Simulation summary

Q: What does PBEsol + transition-state theory with r2SCAN vibrations give for Al2Lu intermetallic (No. 227) (no deviation from stoichiometry) (remark: the same calculation in r2SCAN missed its lab check on diffusion in compounds; a lower path may exist)?
A: The -d ln D/d(1/kBT) at 300 °C, D being the net-transport (not tracer) diffusivity of Lu is 2.89 eV, the lg D of Lu at 100 °C, mass-transport diffusivity rather than tracer diffusivity, D in cm² s⁻¹ is -41.0, the lg D of Lu at 300 °C, mass-transport diffusivity rather than tracer diffusivity, D in cm² s⁻¹ is -27.4 and the lg D of Lu at 400 °C, mass-transport diffusivity rather than tracer diffusivity, D in cm² s⁻¹ is -23.6.